{"compound": "V(SO4)F", "space_group": "No. 2", "method": "r²SCAN+U", "bulk modulus [GPa]": 58}
{"compound": "Sc4Ir7Ga6", "space_group": "No. 229", "method": "DFT (r2SCAN)", "wavelength (dip in reflectance) [nm]": 650, "reflectance (dip in reflectance) [%]": 39}
{"compound": "Sr2RhPuO6", "space_group": "No. 14", "method": "r²SCAN+U", "magnetisation [T]": 0.26}
{"compound": "Ca2Al2Ge3", "space_group": "No. 12", "method": "DFT (r2SCAN)", "states at the Fermi level [per eV per atom]": 0.31}
{"compound": "Sc8RuZn2", "space_group": "No. 12", "method": "DFT (r2SCAN)", "mean Bader basin volume (Sc) [Å³]": 14.6, "mean Bader basin volume (Ru) [Å³]": 42.6, "mean Bader basin volume (Zn) [Å³]": 35.1}
{"compound": "alpha-cristobalite SiO2", "space_group": "P41212", "method": "r²SCAN+SOC", "r2SCAN gap with the coupling [eV]": 6.34, "measured": "SiO2 (amorphous, fused silica): band gap = 8.9 eV"}
{"compound": "AmOI", "space_group": "No. 129", "method": "r²SCAN+rVV10", "electrons per atom (filled shells, I 5p)": 5.2, "band centre from the Fermi level (filled shells, I 5p) [eV]": -2.42}
{"compound": "HfCoAl4", "space_group": "Pmma", "method": "DFT (r2SCAN)", "states at the Fermi level per eV per atom of its element (Hf 5d)": 1.33, "states at the Fermi level per eV per atom of its element (Co 3d)": 0.86, "states at the Fermi level per eV per atom of its element (Al 3p)": 0.18}
{"compound": "KCaF3", "space_group": "No. 221", "method": "DFT (r2SCAN)", "nearest neighbours (Ca–F) [Å]": 2.21, "nearest neighbours (K–F) [Å]": 3.12}
{"compound": "Ta3S5", "space_group": "P1", "method": "hybrid DFT (HSE06)", "calculated band gap [eV]": 0.0}
{"compound": "MgNi2", "space_group": "P63/mmc", "method": "DFT (r2SCAN)", "magnetisation [T]": 0.22, "spin polarisation at Fermi level [%]": -57}
{"compound": "Hf2ON2", "space_group": "No. 1", "method": "DFT (r2SCAN)", "electron mass (at 20° from [10−1]) [m_e]": 0.71, "electron mass (at 16° from the normal to the bc plane) [m_e]": 0.76, "electron mass (at 13° from b) [m_e]": 0.79}